Q: What does r2SCANh give for monoclinic YHf5N4 (#12)?
A: The magnetization M is 0.00 μ_B/atom.

Q: What does r2SCAN+rVV10 give for Ag(C4H6N2S)(NO3) (P-1)?
A: The magnetization M is 0.00 μ_B/atom.

Q: What does r²SCAN give for Lu3Ag4Sn4 (Immm)?
A: The magnetization M is 0.00 μ_B/atom.

Q: What does r²SCAN give for monoclinic Ba7Au4P (#8)?
A: The magnetization M is 0.00 μ_B/atom.

Q: What does r²SCAN give for NaCl-type tungsten mononitride?
A: The magnetization M is 0.00 μ_B/atom.

Q: What does r²SCAN give for CoPdSb2 (P-3m1)?
A: The magnetization M is 0.00 μ_B/atom.

Task: estimate the r2SCAN+rVV10 result for Si2(CN2)N2 (C2).
Answer: magnetization M 0.00 μ_B/atom

Q: What does HSE06+D3 give for cubic Zr3Ni3Sb4 (#220)?
A: The magnetization M is 0.00 μ_B/atom.

Task: estimate the PBE0 result for monoclinic Cu4Al7SbO16 (#10) (remark: the magnetic order is undecided).
Answer: magnetization M 0.07 μ_B/atom

Task: estimate the r²SCAN result for La2PtO4 (Cmce).
Answer: magnetization M 0.00 μ_B/atom

Task: estimate the r²SCAN result for monoclinic Ra2Ti3Ta4O18 (#14).
Answer: magnetization M 0.00 μ_B/atom

Q: What does r2SCAN+rVV10 give for ZnSiSb2 (I-42d)?
A: The magnetization M is 0.00 μ_B/atom.

Task: estimate the r²SCAN result for BaW2O6 (C2/m).
Answer: magnetization M 0.00 μ_B/atom

Task: estimate the r2SCAN+rVV10 result for orthorhombic Cd12Zn3NiTe16 (#42).
Answer: magnetization M 0.00 μ_B/atom

Task: estimate the r2SCAN+rVV10 result for tetragonal CaCu6Ge2 (#139).
Answer: magnetization M 0.00 μ_B/atom

Q: What does r2SCAN+rVV10 give for Sr3Rh2Sb2 (Pbcm)?
A: The magnetization M is 0.00 μ_B/atom.

Task: estimate the r2SCAN+U result for Ca8GaCr7F40 (P-1) (remark: the magnetic order is undecided).
Answer: magnetization M 0.05 μ_B/atom

Task: estimate the r2SCAN+rVV10 result for Al2Te3 (R-3c).
Answer: magnetization M 0.00 μ_B/atom

Q: What does HSE06 give for Ruddlesden-Popper Sr3Fe2O6 (#139)?
A: The magnetization M is 0.00 μ_B/atom.

Task: estimate the r2SCAN+rVV10 result for Cu2GaSe3 (Cc).
Answer: magnetization M 0.00 μ_B/atom

Q: What does r²SCAN give for orthorhombic Zr3Ga5 (#63)?
A: The magnetization M is 0.00 μ_B/atom.

Task: estimate the r2SCAN+rVV10 result for rhombohedral AuInSe2 (#166).
Answer: magnetization M 0.00 μ_B/atom

Q: What does r²SCAN give for RaGe7N10 (Pc)?
A: The magnetization M is 0.00 μ_B/atom.

Q: What does r²SCAN give for Ta4InC2 (Cmcm)?
A: The magnetization M is 0.00 μ_B/atom.